{"compound": "K2Cu2TiS4", "space_group": "P4_2/mcm", "method": "r2SCAN", "enthalpy of formation [eV atom⁻¹]": -1.24}
{"compound": "Y2Pd2Si3", "space_group": "Cmcm", "method": "r2SCAN", "enthalpy of formation [eV atom⁻¹]": -0.96}
{"compound": "Na2MnScTe4", "space_group": "P2/m", "method": "r²SCAN+rVV10", "enthalpy of formation [eV atom⁻¹]": -1.04}
{"compound": "UOs2", "space_group": "P63/mmc", "method": "r2SCAN", "enthalpy of formation [eV atom⁻¹]": -0.15}